Computed values

## perovskite CaTiO3 with 7 Zr for Ti in 8 formula units, one quasi-random cell, stress-free
r²SCAN+rVV10 results
remark: not checked against measurements
energy with respect to 0.125 CaTiO3 + 0.875 CaZrO3 in their perovskite phases: 41.0 meV per formula unit